Calculated properties

compound  space group  system  method  remark  conduction-band effective mass [m0]
trigonal InGa3Se3S  P3m1  +4.5% shear strain between [11-20] and [0001]  PBE+D3(BJ)  -  0.12
In3AlP2As2  Cm  +3% biaxial strain in the (100) plane  PBEsol  -  0.04
CdZn4S5  R3m  +1% uniaxial strain along [0001]  PBEsol  -  0.16
Li2TaNbO6  R-3  -  PBE+U  -  0.61
W3MoS6Se2  P3m1  +3% uniaxial strain along [11-20], other dimensions held  GFN1-xTB (tight binding)  -  0.83
hexagonal HfSiC2  P6_3mc  -  PBE  -  0.34
trigonal Na2BaMgPNO8  P3  +1.2% uniaxial strain along [11-20]  PBE  -  0.63
monoclinic TaNb2VO10  Pm  -  r²SCAN  doubtful  2.72